First-principles data

formula, system, functional, remark, C_Q(¹¹⁵In) [MHz], electric field gradient asymmetry parameter
reduced-density amorphous InGaZnO4 (ρ = 4.75 g cm⁻³), "In atom (bonded to 5 O; 3.54 Å from the defect) at interstitial H (charge +1; as a hydroxyl; nearest metals Zn at 2.4 Å, In at 2.5 Å, Zn at 2.8 Å, Zn at 2.9 Å and Ga at 3.2 Å)", r2SCAN, "such values missed their lab check, which had only other elements; a learned potential made the glass; includes a lasting rearrangement of the glass", -85, 0.46